Calculated properties

crystal	symmetry	case	functional	strain-induced change in total energy [meV/atom]	mean in-plane normal stress in the tension-positive convention [GPa]
MgCd2ZnO4	P3m1	-2.4% biaxial strain in the (10-10) plane	GGA-PBEsol	7.078	-3.168